First-principles data

Q: What does r2SCAN with hybrid band edges give for a-Si₀.₈Zr₀.₂O₂/GaN (remark: a learned potential made the glass; this method failed a lab check: barrier for electrons)?
A: The electron injection barrier is 3.50 eV.

Task: estimate the r2SCAN+rVV10 with HSE06 band edges result for Cr(110) on KBr(110) (rock salt structure).
Answer: Φ_Bn 1.68 eV